First-principles data

monoclinic Zn4Mg2S3Te3 [Cm, no. 8], (010) face, film thickness 6.2 Å
functional: PET-OMat-S+D3(BJ) (machine-learned potential)
surface energy γ: 0.38 J/m2

orthorhombic Ti2SO [Imm2, no. 44], (010) face, film thickness 12.2 Å
functional: DFT (LDA)
remark: doubtful: the cells may differ in a second way, such as a distortion that only some of them made, so their differences needn't come from the stated change
WF: 3.55 eV

tetragonal CuAgTi2 [P4mm, no. 99], (110) face, film thickness 8.9 Å
functional: DFT-PBEsol
⟨d_NN⟩: 2.594 Å
film thickness measured between the outermost atomic centers: 6.720 Å
minimum distance between any two atoms: 2.482 Å

3R-CaSi2 [R-3m], (11-20) surface, 3.8 Å film
functional: vdW-DF
remark: doubtful
WF: 2.91 eV

trigonal Sn3C2Ge [P3m1, no. 156], (11-20) face, film thickness 7.6 Å
functional: DFT-r2SCAN
electron affinity (EA): 4.15 eV

rhombohedral GeSb2Se2Te2 [R3m, no. 160]
functional: rVV10
ΔH_f: -0.18 eV atom⁻¹

orthorhombic Li4C2P3N [Amm2, no. 38]
functional: DFT (LDA)
remark: doubtful: it includes the strain energy of another functional's geometry
ΔH_f: -0.11 eV atom⁻¹

tetragonal Al4CuRh [I422, no. 97], neutral Cu monovacancy, 24-atom supercell, elemental reference states
functional: DFT-PBE
E_form: 1.10 eV